Computed values

r²SCAN predicts that neutral interstitial oxygen in B27-TiB (32-atom cell) has an average DOS within approximately ±0.4 eV of the Fermi level of 0.447 states/eV per atom.